Relaxed structures from a DFT study of these cases:
- Zr in place of one Ni atom in the top plane of the ferromagnetic Ni(111) surface
- Zr in place of one Ni atom 2.0 Å below the ferromagnetic Ni(111) surface
- Zr in place of one Ni atom 4.0 Å below the ferromagnetic Ni(111) surface

They can include metastable forms, forms that only their symmetry keeps from distorting, and reference structures, such as a clean host or a free molecule. Many lattices were held, and may come from another functional. Learned potentials proposed many of the starting structures, and made any amorphous part.

A slab (53 Ni and 1 Zr atoms, net moment 28.5 μB), relaxed in rev-vdW-DF2 with the first 18 atoms held:
54
Lattice="7.4071 0 0 -3.7035 6.4147 0 0 0 23.6" pbc="T T F"
Ni 0 1.425 5.5
Ni 2.469 1.425 5.5
Ni 4.938 1.425 5.5
Ni -1.234 3.564 5.5
Ni 1.234 3.564 5.5
Ni 3.703 3.564 5.5
Ni -2.469 5.702 5.5
Ni 0 5.702 5.5
Ni 2.469 5.702 5.5
Ni 1.234 0.713 7.516
Ni 3.704 0.713 7.516
Ni 6.172 0.713 7.516
Ni 0 2.851 7.516
Ni 2.469 2.851 7.516
Ni 4.938 2.851 7.516
Ni -1.234 4.989 7.516
Ni 1.234 4.989 7.516
Ni 3.704 4.989 7.516
Ni 0.001 0.002 9.534
Ni 2.469 0 9.531
Ni 4.937 0.002 9.534
Ni -1.234 2.139 9.542
Ni 1.233 2.137 9.534
Ni 3.705 2.136 9.534
Ni -2.467 4.276 9.534
Ni -0.002 4.276 9.534
Ni 2.469 4.276 9.525
Ni 1.234 3.564 11.539
Ni 3.704 3.564 11.539
Ni 2.469 5.703 11.539
Ni -0.002 1.427 11.571
Ni 2.469 1.424 11.555
Ni 4.94 1.427 11.57
Ni -1.234 3.562 11.571
Ni -2.467 5.704 11.555
Ni -0.002 5.703 11.555
Ni 2.47 2.861 13.546
Ni 1.243 4.986 13.546
Ni 3.696 4.985 13.546
Ni 1.231 0.716 13.583
Ni 3.708 0.716 13.583
Ni 6.173 0.721 13.607
Ni -0.006 2.848 13.608
Ni 4.945 2.848 13.607
Ni -1.234 4.985 13.583
Ni 2.47 0.001 15.594
Ni 1.276 2.133 15.572
Ni 3.664 2.133 15.572
Ni -2.483 4.315 15.572
Ni 0.015 4.316 15.572
Ni 2.469 4.277 15.552
Ni -3.677 6.384 15.571
Ni 1.21 6.385 15.572
Zr -1.234 2.139 16.011

A slab (53 Ni and 1 Zr atoms, net moment 28.2 μB), relaxed in rev-vdW-DF2 with the first 18 atoms held:
54
Lattice="7.4071 0 0 -3.7035 6.4147 0 0 0 23.6" pbc="T T F"
Ni 0 1.425 5.5
Ni 2.469 1.425 5.5
Ni 4.938 1.425 5.5
Ni -1.234 3.564 5.5
Ni 1.234 3.564 5.5
Ni 3.703 3.564 5.5
Ni -2.469 5.702 5.5
Ni 0 5.702 5.5
Ni 2.469 5.702 5.5
Ni 1.234 0.713 7.516
Ni 3.704 0.713 7.516
Ni 6.172 0.713 7.516
Ni 0 2.851 7.516
Ni 2.469 2.851 7.516
Ni 4.938 2.851 7.516
Ni -1.234 4.989 7.516
Ni 1.234 4.989 7.516
Ni 3.704 4.989 7.516
Ni -1.235 2.141 9.533
Ni 1.242 2.143 9.517
Ni 3.694 2.143 9.516
Ni -2.468 4.277 9.542
Ni -0.002 4.277 9.542
Ni 2.468 4.266 9.517
Ni -3.702 6.414 9.533
Ni -1.235 6.413 9.542
Ni 1.232 6.414 9.533
Ni 0.018 1.437 11.526
Ni 4.917 1.437 11.525
Ni 2.468 5.68 11.526
Ni 2.468 1.43 11.553
Ni -1.236 3.557 11.574
Ni 1.237 3.562 11.553
Ni 3.699 3.562 11.553
Ni -2.476 5.705 11.574
Ni 0.005 5.705 11.574
Ni 1.273 0.71 13.594
Ni 3.661 0.711 13.593
Ni 0.016 2.888 13.594
Ni 2.467 2.851 13.588
Ni 4.918 2.888 13.593
Ni -1.236 4.989 13.598
Ni 1.21 4.956 13.594
Ni 3.724 4.956 13.594
Zr 6.17 0.713 13.746
Ni 1.214 2.127 15.585
Ni 3.723 2.127 15.585
Ni -2.467 4.278 15.603
Ni -0.004 4.278 15.603
Ni 2.468 4.299 15.585
Ni -1.235 6.411 15.603
Ni -1.235 2.185 15.807
Ni -3.663 6.391 15.806
Ni 1.192 6.391 15.808

A slab (53 Ni and 1 Zr atoms, net moment 28.3 μB), relaxed in rev-vdW-DF2 with the first 18 atoms held:
54
Lattice="7.4071 0 0 -3.7035 6.4147 0 0 0 23.6" pbc="T T F"
Ni 0 1.425 5.5
Ni 2.469 1.425 5.5
Ni 4.938 1.425 5.5
Ni -1.234 3.564 5.5
Ni 1.234 3.564 5.5
Ni 3.703 3.564 5.5
Ni -2.469 5.702 5.5
Ni 0 5.702 5.5
Ni 2.469 5.702 5.5
Ni 1.234 0.713 7.516
Ni 3.704 0.713 7.516
Ni 6.172 0.713 7.516
Ni 0 2.851 7.516
Ni 2.469 2.851 7.516
Ni 4.938 2.851 7.516
Ni -1.234 4.989 7.516
Ni 1.234 4.989 7.516
Ni 3.704 4.989 7.516
Ni 1.234 2.141 9.549
Ni -1.208 2.155 9.504
Ni 3.675 2.155 9.503
Ni 0.001 4.276 9.549
Ni 2.466 4.275 9.549
Ni 1.234 6.383 9.503
Ni 2.473 0.003 9.569
Ni 7.403 0.003 9.569
Ni 4.938 4.272 9.569
Ni 0.044 1.422 11.606
Ni 2.421 1.423 11.606
Zr 4.935 1.424 11.631
Ni -1.217 3.605 11.606
Ni 1.233 3.564 11.588
Ni 3.682 3.605 11.606
Ni -2.47 5.702 11.615
Ni -0.028 5.664 11.606
Ni 2.493 5.664 11.606
Ni -0.009 2.848 13.626
Ni 2.473 2.848 13.625
Ni 1.232 4.997 13.625
Ni 1.232 0.705 13.668
Ni 3.663 0.691 13.735
Ni 6.209 0.691 13.735
Ni 4.936 2.896 13.734
Ni -1.245 4.994 13.668
Ni 3.709 4.994 13.668
Ni 1.232 2.142 15.637
Ni -0.001 4.276 15.637
Ni 2.464 4.276 15.637
Ni -1.229 2.145 15.684
Ni 3.692 2.144 15.684
Ni -2.472 4.298 15.72
Ni -3.689 6.406 15.721
Ni -1.255 6.406 15.721
Ni 1.231 6.406 15.684
